Calculated properties

Q: What does r2SCAN+SOC give for a neutral Pt monovacancy (V$_\text{Pt}$) (12-fold site) in InPt$_5$Ge (space group P4/mmm) (28-atom supercell)?
A: The DOS within ~0.4 eV of E$_F$ is 0.410 states/eV per atom.

Task: estimate the GFN1-xTB (tight binding) result for a neutral Ge monovacancy (V$_\text{Ge}$) (site 5 of 7) in ordered Ge$_{3.5}$Si$_{1.5}$C$_2$ (space group Cm) (42-atom supercell).
Answer: DOS within ~0.4 eV of E$_F$ 0.144 states/eV per atom

Task: estimate the DFT (r2SCAN) result for Ge substituting for C in Ta3AlC2 (space group P63/mmc) (1 in 16).
Answer: DOS within ~0.4 eV of E$_F$ 0.206 states/eV per atom

Q: What does vdW-DF3-opt2 give for Pb substituting for Al (12-fold site) in Ti2Co3Al3 (space group P4mm) (1 in 12)?
A: The DOS within ~0.4 eV of E$_F$ is 0.652 states/eV per atom.

Q: What does DFT (r2SCAN) give for SnZnFeO$_4$ (space group Imma)?
A: The DOS within ~0.4 eV of E$_F$ is 0.171 states/eV per atom, the spin polarisation near the Fermi level is -89.63 % and the maximum spin magnetic moment on a single atom is 3.595 μB.

Task: estimate the hybrid DFT (HSE06) result for a Ge dopant on an As site (Ge$_\text{As}$) (next to 1 Al and 3 Ga) in AlGa$_5$N$_3$As$_3$ (space group P31m) (1 out of 9).
Answer: DOS within ~0.4 eV of E$_F$ 0.103 states/eV per atom

Q: What does DFT (r2SCAN) give for a Hg dopant on a Zn site (Hg$_\text{Zn}$) (next to 1 Pd and 9 Zn) in Zn$_{11}$PdLa (space group P$\bar{1}$) (1 out of 22)?
A: The DOS within ~0.4 eV of E$_F$ is 0.318 states/eV per atom.

Task: estimate the DFT (r2SCAN) result for a neutral Pd-on-Ge antisite defect (Pd$_\text{Ge}$) (4-fold site) in InPd$_4$La$_2$Ge$_3$ (space group P$\bar{4}$m2) (30-atom supercell).
Answer: DOS within ~0.4 eV of E$_F$ 0.598 states/eV per atom

Task: estimate the DFT (PBEsol) result for Sc$_5$TeSe$_5$ (space group P$\bar{1}$).
Answer: DOS within ~0.4 eV of E$_F$ 0.469 states/eV per atom

Q: What does DFT (r2SCAN) give for a Cd dopant on a Ta site (Cd$_\text{Ta}$) in 2H-TaS$_2$ (1 out of 8) (remark: doubtful: the cells may differ in a second way, such as a distortion that only some of them made, so their differences needn't come from the stated change)?
A: The DOS within ~0.4 eV of E$_F$ is 0.521 states/eV per atom.

Q: What does hybrid DFT (HSE06) give for CaLaPt2Ni6B2 (space group P6/mmm)?
A: The DOS within ~0.4 eV of E$_F$ is 0.229 states/eV per atom.

Q: What does optB86b-vdW give for a Zr dopant on a Ti site (Zr$_\text{Ti}$) (next to 6 Al and 6 Ti) in AlTi (space group Pmma) (1 out of 16)?
A: The DOS within ~0.4 eV of E$_F$ is 0.996 states/eV per atom.

Task: estimate the DFT (PBEsol) result for Tl$_2$CoGeO$_6$ (space group R3).
Answer: DOS within ~0.4 eV of E$_F$ 0.351 states/eV per atom, spin polarisation near the Fermi level -84.21 % and maximum spin magnetic moment on a single atom 2.576 μB

Task: estimate the rMS-RPBEl result for Al$_3$CuNiPdZr$_3$ (space group P$\bar{6}$).
Answer: DOS within ~0.4 eV of E$_F$ 0.622 states/eV per atom

Task: estimate the DFT (PBEsol) result for WTi$_3$Si$_4$ (space group Pmmm).
Answer: DOS within ~0.4 eV of E$_F$ 0.587 states/eV per atom

Q: What does DFT (PBEsol) give for Ti3AlCN (space group P-3m1)?
A: The DOS within ~0.4 eV of E$_F$ is 0.402 states/eV per atom.

Q: What does hybrid DFT (HSE06) give for a S dopant on a N site (S$_\text{N}$) (site 1 of 4) in W$_4$NbTiN$_6$ (space group Pmm2) (1 out of 12)?
A: The DOS within ~0.4 eV of E$_F$ is 0.353 states/eV per atom.

Q: What does HSEsol give for a neutral Si-on-Ni antisite defect (Si$_\text{Ni}$) in Ni$_2$SrSi$_2$N (space group I4/mmm) (30-atom supercell)?
A: The DOS within ~0.4 eV of E$_F$ is 0.256 states/eV per atom.

Task: estimate the HISS result for a neutral Hf monovacancy (V$_\text{Hf}$) in TiHfN (space group P3m1) (27-atom supercell).
Answer: DOS within ~0.4 eV of E$_F$ 0.478 states/eV per atom

Q: What does vdW-DF3-opt2 give for GaZr$_3$N$_2$ (space group P6$_3$/mmc)?
A: The DOS within ~0.4 eV of E$_F$ is 0.447 states/eV per atom.

Q: What does DFT (r2SCAN) give for a neutral C monovacancy (v$_\text{C}$) in VTa$_5$CN$_5$ (space group P3m1) (48-atom supercell)?
A: The DOS within ~0.4 eV of E$_F$ is 0.227 states/eV per atom.

Task: estimate the DFT (PBEsol) result for Cd$_3$Zn$_3$Ba$_5$ (space group P$\bar{6}$m2).
Answer: DOS within ~0.4 eV of E$_F$ 0.884 states/eV per atom and energy relative to the composition-weighted average of Ba$_5$Zn$_6$ and Ba$_5$Cd$_6$ in their P$\bar{6}$m2 forms -4.376 meV/atom

Q: What does OFR2 give for Sc3ZnO (space group Pm-3m)?
A: The DOS within ~0.4 eV of E$_F$ is 0.461 states/eV per atom.

Q: What does DFT-LDA give for NbVF6 (space group Fm-3m) (remark: not the ground state)?
A: The DOS within ~0.4 eV of E$_F$ is 0.635 states/eV per atom, the spin polarisation near the Fermi level is -47.75 % and the maximum spin magnetic moment on a single atom is 2.373 μB.